rev-vdW-DF2 run on bare Ni(111), ordered monolayer of the carboxylic acid C13H26O2 (R-COOH → RCOO* + ½ H2, R = dodecyl), 4.81 molecules per nm², 1 per cell (remark: not checked against measurements; uncertain by about 0.2 μB) finished: change in the ferromagnetic slab's spin moment on coating = 0.2 μB per molecule